rev-vdW-DF2 gives Sr2N [R-3m] (on the lattice of Ba2N) a D(E) averaged from about 0.2 eV below to about 0.2 eV above EF of 0.322 states/eV per atom and an average electron speed at the Fermi level of 4.824 10⁵ m/s.